Calculated properties

Compound & Case & Method & Remark & NQCC C_Q for ¹⁷O [MHz] \\
\hline
amorphous InGaZnO4 (cooled at 270 K/ps) & O atom (bonded to 1 In, 1 Ga and 1 Zn; 3.59 Å from the defect) at an O vacancy holding one H (charge -1; as H on metal; the missing O was bonded to 1 In, 1 Ga and 2 Zn; nearest metals Ga at 1.9 Å, Zn at 2.4 Å, Zn at 2.5 Å, In at 2.9 Å and Ga at 3.4 Å) & HSE06 on r2SCAN geometries & such values missed their lab check; a learned potential made the glass; it may ionize in a larger cell; metals trap two of the electrons, and in HSE06 such forms are almost never as stable as charge +1 & -4.82 \\